compound, symmetry, system, method, result
Cd₇ZnS₄Te₄, R3m, +1% uniaxial deformation along [0001], GGA-PBE, volume per atom 29.7 Å3/atom
FeTaP₂I₂, P-6m2, -, DFT-LDA, N(E) within ~0.2 eV of E_F 0.642 states/eV per atom; spin polarization ratio near the Fermi energy -20.18 %; largest local spin magnetic moment μ_spin 1.049 Bohr magnetons
Fe3TlTe3, P63/m, -, GGA-PBE, N(E) within ~0.4 eV of E_F 0.655 states/eV per atom; spin polarization ratio near the Fermi energy 37.19 %; largest local spin magnetic moment μ_spin 2.162 Bohr magnetons
Pt₄GeSi₃, Cmc2₁, +0.5% isotropic strain within the (001) plane, PET-OMAD-S (machine-learned potential), volume per atom 15.3 Å3/atom